Simulation summary

InAl₅As₂Sb₄ (P3m1, #156) by r²SCAN → a-axis lattice constant 4.293 angstrom, unit-cell parameter c 21.10 angstrom
Y5Ge3 (P63/mcm), Sn substituting for Ge, 1 in 12 by r²SCAN → a-axis lattice constant 8.535 angstrom, unit-cell parameter c 6.456 angstrom, average distance from the impurity site to the 11 nearest atoms 3.283 angstrom, relative change in volume per atom 1.176 %
Cd2HgZnTe4 (Pm), In substituting for Hg, 1 in 4 by r²SCAN → a-axis lattice constant 7.478 angstrom, unit-cell parameter b 4.569 angstrom, unit-cell parameter c 7.939 angstrom, average distance from the impurity site to the 4 nearest atoms 2.873 angstrom, relative change in volume per atom 1.101 %
VPt₃S₈ (P-3m1, #164), tantalum incorporated on the platinum sublattice (site 1 of 2), 1/9 substitution by r2SCAN+rVV10 → a-axis lattice constant 3.480 angstrom, unit-cell parameter c 21.70 angstrom, average distance from the impurity site to the 6 nearest atoms 2.463 angstrom, relative change in volume per atom 2.166 %
CrPt₆In (P4/mmm, #123) by PBEsol → a-axis lattice constant 3.923 angstrom, unit-cell parameter c 7.881 angstrom
SeO₃ (P6₃22, #182) by r²SCAN → a-axis lattice constant 4.510 angstrom, unit-cell parameter c 4.166 angstrom, mass density 5.745 g/cm3, mean distance to the closest neighbouring atom 1.833 angstrom, mean bond length at the Se site for 6-fold coordination 1.833 angstrom; vs experiment: SeO3 (tetragonal, P-421c): density 3.44 g/cm³ (298 K)
Ga₆Te₃SeS₂ (Cm, #8), tin incorporated on the gallium sublattice (site 4 of 6), 1/18 substitution by r2SCAN+D3(BJ) → a-axis lattice constant 17.94 angstrom, unit-cell parameter b 3.878 angstrom, unit-cell parameter c 10.03 angstrom, average distance from the impurity site to the 4 nearest atoms 2.804 angstrom, relative change in volume per atom 0.972 %
cubic CaSiO3 perovskite (Pm-3m) by r²SCAN → a-axis lattice constant 3.571 angstrom
Ba₃Nb₄O₁₂ (Im-3m, #229), potassium incorporated on the barium sublattice, 1/6 substitution by r²SCAN → a-axis lattice constant 8.078 angstrom, average distance from the impurity site to the 12 nearest atoms 2.855 angstrom, relative change in volume per atom -0.955 %
Pb2BiBr (R-3m) by r²SCAN → a-axis lattice constant 4.668 angstrom, unit-cell parameter c 22.24 angstrom, mass density 8.348 g/cm3, mean distance to the closest neighbouring atom 3.233 angstrom, mean bond length at the Br site for 6-fold coordination 3.353 angstrom
BaMnAl₃ (Pm-3m, #221), calcium incorporated on the barium sublattice, 1/8 substitution by r²SCAN → a-axis lattice constant 4.736 angstrom, average distance from the impurity site to the 12 nearest atoms 3.286 angstrom, relative change in volume per atom -1.308 %
Ag2CdSiSe4 (I-42m), Sb substituting for Cd, 1 in 4 by r²SCAN → a-axis lattice constant 5.997 angstrom, unit-cell parameter c 11.64 angstrom, average distance from the impurity site to the 4 nearest atoms 2.807 angstrom, relative change in volume per atom 1.736 %
Sr₂Pd₃GaGe₄ (C222, #21), calcium incorporated on the strontium sublattice, 1/6 substitution by PBEsol → a-axis lattice constant 6.041 angstrom, unit-cell parameter b 6.052 angstrom, unit-cell parameter c 10.58 angstrom, average distance from the impurity site to the 16 nearest atoms 3.318 angstrom, relative change in volume per atom -0.761 %
Pd₅Au₂Cu (Pbam, #55) by r²SCAN → a-axis lattice constant 5.579 angstrom, unit-cell parameter b 11.15 angstrom, unit-cell parameter c 3.902 angstrom
perovskite LaNiO₃ (R-3c, #167), rhodium incorporated on the nickel sublattice, Rh doping level: 25% by r²SCAN → a-axis lattice constant 5.552 angstrom, unit-cell parameter c 13.14 angstrom, average distance from the impurity site to the 6 nearest atoms 1.992 angstrom, relative change in volume per atom 5.184 %
In₅AlP₄Sb₂ (P3m1, #156) by r²SCAN → a-axis lattice constant 4.269 angstrom, unit-cell parameter c 21.10 angstrom